compound & case & functional & remark & transition level ε(2+/1+) measured from the VBM [eV] & pressure coefficient of the (+2/+1) transition level relative to the valence band maximum [meV/GPa] & linear pressure coefficient of E$_{CBM}$ − ε(+2/+1) [meV/GPa] \\
\hline
m-HfO$_{2}$ & nitrogen-for-oxygen substitution adjacent to a carbon-for-oxygen substitution, global-minimum configuration found for each charge state & r²SCAN & its two charges lie on unlike sites or axes; not checked against measurements & 2.47 & 0 & 6 \\